Calculated properties

Calculations on half-Heusler TiNiSn in F-43m with LAK yield an isotropic shear modulus of 77.0 GPa, an isotropic Young's modulus of 192 GPa, an isotropic Poisson's ratio of 0.248, an elastic constant C11 of 231 GPa, an elastic constant C12 of 74.9 GPa and an elastic constant C13 of 74.9 GPa. As measured, TiNiSn (F-43m) has a shear modulus of 67.5 GPa (half-Heusler, isotropic polycrystal, printed as c44, RUS), a Young's modulus of 171.6 GPa (half-Heusler, polycrystal, RUS) and a Poisson's ratio of 0.271 (half-Heusler, polycrystal, hot-pressed).